We ran r2SCAN+U on Ba2Fe3O8 [P-1] (at 300 K) and found that its κ_lat (a axis) is 3.3 W m⁻¹ K⁻¹, its κL along b is 3.6 W m⁻¹ K⁻¹ and its κL along c is 2.6 W m⁻¹ K⁻¹. When Au₂BaGeS₄ [I222, No. 23] (temperature: 600 K) is calculated with r2SCAN+rVV10, the lattice component of thermal conductivity (κl) is 0.72 W m⁻¹ K⁻¹, the isotopically pure κph is 0.72 W m⁻¹ K⁻¹, the phonon thermal conductivity κph in grains of size 100 nm is 0.62 W m⁻¹ K⁻¹, the lattice contribution to the thermal diffusivity is 0.44 mm²/s, the constant-volume volumetric heat capacity ρc_v is 1.64 MJ/(m³ K) and the heat-capacity-weighted anharmonic phonon linewidth as a percentage of frequency is 7.7. When Na2PdF4 [P21/c] (at 300 K) is calculated with r²SCAN, the κ_lat (a axis) is 2.1 W m⁻¹ K⁻¹, the κL along b is 3.3 W m⁻¹ K⁻¹ and the κL along c is 2.0 W m⁻¹ K⁻¹. When Al₂Cs₂Sb₂O₇ [P3̄m1, No. 164] (temperature: 300 K) is calculated with r²SCAN, the κ_lat (a axis) is 3.4 W m⁻¹ K⁻¹, the κL along b is 3.4 W m⁻¹ K⁻¹ and the κL along c is 1.1 W m⁻¹ K⁻¹. We ran r2SCAN+rVV10 on β-cuprous aluminum tetrachloride (temperature: 300 K) and found that its κ_lat (a axis) is 0.49 W m⁻¹ K⁻¹, its κL along b is 0.46 W m⁻¹ K⁻¹ and its κL along c is 0.63 W m⁻¹ K⁻¹. We ran r²SCAN on CuAsSe [Pbcn, No. 60] (temperature: 300 K) and found that its lattice component of thermal conductivity (κl) is 3.7 W m⁻¹ K⁻¹, its isotopically pure κph is 3.7 W m⁻¹ K⁻¹, its phonon thermal conductivity κph in grains of size 100 nm is 2.1 W m⁻¹ K⁻¹, its lattice contribution to the thermal diffusivity is 2.0 mm²/s, its constant-volume volumetric heat capacity ρc_v is 1.84 MJ/(m³ K) and its heat-capacity-weighted anharmonic phonon linewidth as a percentage of frequency is 1.9. When monoclinic CuF2 [P21/c] (at 300 K) is calculated with r²SCAN, the lattice component of thermal conductivity (κl) is 6.5 W m⁻¹ K⁻¹, the isotopically pure κph is 6.5 W m⁻¹ K⁻¹, the phonon thermal conductivity κph in grains of size 100 nm is 5.5 W m⁻¹ K⁻¹, the lattice contribution to the thermal diffusivity is 2.1 mm²/s, the constant-volume volumetric heat capacity ρc_v is 3.07 MJ/(m³ K) and the heat-capacity-weighted anharmonic phonon linewidth as a percentage of frequency is 3.0. We ran r²SCAN on SnTi₃O₈ [P2, No. 3] (temperature: 600 K) and found that its lattice component of thermal conductivity (κl) is 4.1 W m⁻¹ K⁻¹, its isotopically pure κph is 4.1 W m⁻¹ K⁻¹, its phonon thermal conductivity κph in grains of size 100 nm is 3.4 W m⁻¹ K⁻¹, its lattice contribution to the thermal diffusivity is 1.2 mm²/s, its constant-volume volumetric heat capacity ρc_v is 3.57 MJ/(m³ K) and its heat-capacity-weighted anharmonic phonon linewidth as a percentage of frequency is 5.0. We ran r2SCAN+rVV10 on AlAgCl₅ [C2/c, No. 15] (temperature: 300 K) and found that its lattice component of thermal conductivity (κl) is 0.57 W m⁻¹ K⁻¹, its isotopically pure κph is 0.57 W m⁻¹ K⁻¹, its phonon thermal conductivity κph in grains of size 100 nm is 0.54 W m⁻¹ K⁻¹, its lattice contribution to the thermal diffusivity is 0.40 mm²/s, its constant-volume volumetric heat capacity ρc_v is 1.42 MJ/(m³ K) and its heat-capacity-weighted anharmonic phonon linewidth as a percentage of frequency is 7.4. When Ruddlesden-Popper Zn₂K₃F₇ (temperature: 300 K) is calculated with r²SCAN, the κ_lat (a axis) is 2.4 W m⁻¹ K⁻¹, the κL along b is 2.4 W m⁻¹ K⁻¹ and the κL along c is 1.4 W m⁻¹ K⁻¹. We ran r2SCAN+U on Ca₃Mg₂FeC₆O₁₈ [P1̄, No. 2] (temperature: 600 K) and found that its κ_lat (a axis) is 2.7 W m⁻¹ K⁻¹, its κL along b is 2.4 W m⁻¹ K⁻¹ and its κL along c is 2.5 W m⁻¹ K⁻¹. When CuGaGeS4 [I-4] (at 300 K) is calculated with r²SCAN, the lattice component of thermal conductivity (κl) is 11 W m⁻¹ K⁻¹, the isotopically pure κph is 11 W m⁻¹ K⁻¹, the phonon thermal conductivity κph in grains of size 100 nm is 4.5 W m⁻¹ K⁻¹, the lattice contribution to the thermal diffusivity is 5.9 mm²/s, the constant-volume volumetric heat capacity ρc_v is 1.83 MJ/(m³ K) and the heat-capacity-weighted anharmonic phonon linewidth as a percentage of frequency is 1.2.